PBE0@PBE gives ordered In₀.₅Ga₀.₅Se (space group P3̄m1, trigonal) a computed smallest valence-to-conduction band gap at the same k-point of 1.757 eV. r²SCAN predicts that the (001) facet of La₄Y₂O₉ (space group C2/m, monoclinic) (t_film = 8.8 Å) has an E_vac − E_CBM of 1.14 eV. PBE+rVV10L gives an ultrathin sheet of HgSiCSe (space group R3m, rhombohedral) (1 ML) a workfunction of 4.08 eV. PBE predicts that InBAs₂ (space group P4̄m2, tetragonal) has an electronic DOS in a window of about ±0.4 eV centered on the Fermi energy of 0.095 states/eV per atom.